Calculated properties

| Crystal | Case | Method | Remark | Result |
|---|---|---|---|---|
| SiI adsorbed on the Mo (110) facet | - | optB88-vdW//rev-vdW-DF2 | the same calculation in rev-vdW-DF2 missed its lab check | ΔE_form with SiH4, HI and H2 gases as the energy reference -2.45 eV |
| star-C4 adsorbed on Ru/Si-terminated CsCl-type RuSi(110) | star-C4: three bare carbon atoms around a fourth | RPBE//rev-vdW-DF2 | the same calculation in rev-vdW-DF2 missed its lab check | E_form using CH4 gas and H2 gas as references 9.91 eV |
| O interstitial in amorphous Ga-Zn-O (Ga:Zn = 1:2) | site forming a peroxide in charge state 0, one O bonded to Ga (1.90 Å) and Zn (2.08 Å), the other to two Zn (1.92 and 1.98 Å), Fermi level at the CBM, relative to ½O2 | HISS | a learned potential made the glass; not checked against measurements, and a related check on crystals missed; one site in one model | energy required to form the defect in charge state 0 0.25 eV; energy required to form the defect in charge state -2 -2.56 eV |
| H adatom on the Ru(10-15) surface with an initial C2H5 areal density of 5.9 nm⁻² | lateral cell area: 1.35 nm² | rev-vdW-DF2 | this method missed its lab check on clean surfaces; the layer rearranges into a lower form than its reference; the search may have missed a lower arrangement of the layer | ΔEf (vs. H2(g)) -0.60 eV; adsorption energy penalty vs. the clean surface (positive = weaker binding) 0.04 eV |
| interstitial O2 in low-density a-InGaZnO4 (5.24 g/cm³) | void-adjacent site where it sits as triplet O2 in charge state 0, neither O bonded to a metal, EF at the CBM, relative to O2 gas | r²SCAN | a learned potential made the glass; not checked against measurements, and a related check on crystals missed; without dispersion; one site in one model | energy required to form the defect in charge state 0 -0.20 eV |
| Si(CH3)(OC(CH3)(CHC(CH3)(O))) adsorbed on Ni(111) | - | optB88-vdW//rev-vdW-DF2 | the same calculation in rev-vdW-DF2 missed its lab check | ΔEf [CH4(g)/SiH4(g)/H2O(g)/H2(g) reference] 2.63 eV |
| MoO(NH2)Cl3 adsorbed on the Mo/N-terminated (001) surface of β-Mo2N | - | RPBE//rev-vdW-DF2 | the same calculation in rev-vdW-DF2 missed its lab check | formation energy relative to Mo(s), HCl(g), NH3(g), H2O(g) and H2(g) -4.82 eV |
| SiH3 adsorbed on Co/Si-terminated CoSi(100) | - | RPBE//rev-vdW-DF2 | the same calculation in rev-vdW-DF2 missed its lab check | E_form using SiH4 gas and H2 gas as references -0.65 eV |
| Cl interstitial in amorphous In-Ga-O (In:Ga = 3:1) | at a site where it rests at charge -1 as a chloride ion, with Cl bonded to In at 2.54 Å, In at 2.60 Å, Ga at 2.61 Å, In at 2.91 Å, In at 2.96 Å, Fermi level at the conduction band minimum, against ½Cl2 | r²SCAN | a learned potential made the glass; not checked against measurements; one site in one model | energy required to form the defect in charge state -1 0.16 eV |
| surface-bound SiFN(CH3)2 on silicon-terminated NiSi2(111) | - | optB88-vdW//rev-vdW-DF2 | the same calculation in rev-vdW-DF2 missed its lab check | formation energy relative to CH4(g), NH3(g), SiH4(g), HF(g) and H2(g) -0.59 eV |
| interstitial chlorine in amorphous indium gallium zinc oxide (In:Ga:Zn = 1:3:2) | at a site hosting a chloride anion at q = -1, Cl coordinated to Ga (2.40 Å) and Zn (2.68 Å), EF = EC, ½Cl2 reference | HSE | a learned potential made the glass; not checked against measurements; one site in one model | energy required to form the defect in charge state -1 -0.96 eV |
| ring-C6 adsorbed on Ir(211) | ring-C6: a ring of bare carbon atoms | r²SCAN+rVV10//rev-vdW-DF2 | the same calculation in rev-vdW-DF2 missed its lab check | E_form using CH4 gas and H2 gas as references 11.42 eV |
| V_O near the SiO2/4H-SiC(11-20) interface | 4.9 Å into the amorphous SiO2 from interface 1, at a site bonded to 2 Si, Fermi level at the VBM of 4H-SiC, against O2 molecules | r²SCAN | one site in one model; not checked against measurements | formation energy of the +1 charge state 5.38 eV; formation energy of the 0 charge state 5.69 eV |
| Ta(NH3)F3/ε-TaN(10-11) (N-terminated surface) | - | rev-vdW-DF2 | this method missed its lab check | ΔE_form (ref. Ta(s), HF(g), NH3(g), H2(g)) -6.60 eV |
| NiCp adsorbed on Al/Ni-terminated NiAl(110) precovered with 2.1 I per nm² | lateral cell area: 0.94 nm² | r²SCAN+rVV10//rev-vdW-DF2 | the same calculation in rev-vdW-DF2 missed its lab check on clean surfaces | formation energy E_f with respect to solid nickel and gaseous CH4 and H2 5.51 eV; adsorption energy penalty vs. the clean surface (positive = weaker binding) -0.11 eV |
| Si(CH3)2(OCH(CH2N(CH3)2)(CH3)) adsorbed on Cu(111) | - | RPBE//rev-vdW-DF2 | the same calculation in rev-vdW-DF2 missed its lab check | formation energy relative to CH4(g), NH3(g), H2O(g), SiH4(g) and H2(g) 6.69 eV |
| As vacancy close to the interface between Al2O3 and the cation-terminated (001) surface of In0.5Ga0.5As | 1.9 Å into the In0.5Ga0.5As from interface 2, the lower cation-terminated (001) face of In0.5Ga0.5As against Al2O3, at a site bonded to 2 Ga + 2 In, Fermi level at the VBM of In0.5Ga0.5As, against grey As | r²SCAN | one site in one model; the defect moves or rebonds away from this site; includes a wider rearrangement of the stack; not checked against measurements | formation energy of the -3 charge state 4.59 eV |
| CNH2 surface species on NiSi(010) with Ni and Si in the outermost layer (axis lengths b < a < c) | - | rev-vdW-DF2 | this method missed its lab check | ΔE_form with CH4, NH3 and H2 gases as the energy reference 1.15 eV |
| O-site Cl dopant in amorphous InGaZnO (In/Ga/Zn = 1/1/2) | four-coordinate oxygen site, bonds before substitution 1.93, 2.01 and 2.11 Å to Zn and 2.08 Å to In, εF at the CBM, ½Cl2 and ½O2 as references | HISS | a learned potential made the glass; not checked against measurements; one site in one model | energy required to form the defect in charge state +1 1.75 eV |
| CH2C(CH2)NH2 adsorbed on Al-terminated θ-CuAl2(001) | - | RPBE//rev-vdW-DF2 | the same calculation in rev-vdW-DF2 missed its lab check | ΔE_form with CH4, NH3 and H2 gases as the energy reference 3.26 eV |
| CH2CHCCHCHCHC adsorbed on the Rh (111) facet | - | optB88-vdW//rev-vdW-DF2 | the same calculation in rev-vdW-DF2 missed its lab check | E_form using CH4 gas and H2 gas as references 5.96 eV |
| one F atom replacing one O atom in amorphous In-Ga oxide (In:Ga atomic ratio 1:5) | O site, pre-defect bonds to Ga of 1.85/1.87/1.95 Å, EF = EC, vs. ½F2 and ½O2 | DD-PBE0 | a learned potential made the glass; not checked against measurements; one site in one model; may include the glass's own relaxation; the ion has left its site, so it's more like an interstitial near a neutral vacancy | energy required to form the defect in charge state -1 0.04 eV |
| interstitial O in amorphous Ga2O3 | at a site where it rests at charge 0 as a peroxide ion, with O bonded to Ga at 2.07 Å, Ga at 2.08 Å, and O bonded to Ga at 1.92 Å, Ga at 1.96 Å, Fermi level at the conduction band minimum, against ½O2 | HSE | a learned potential made the glass; not checked against measurements, and a related check on crystals missed; one site in one model | energy required to form the defect in charge state 0 0.76 eV; energy required to form the defect in charge state -2 -2.20 eV |
| CH3C adsorbed on the TiSi2 (131) facet terminated by silicon and titanium (C54 structure, a axis shortest, c axis longest) | - | RPBE//rev-vdW-DF2 | the same calculation in rev-vdW-DF2 missed its lab check | E_form using CH4 gas and H2 gas as references 2.07 eV |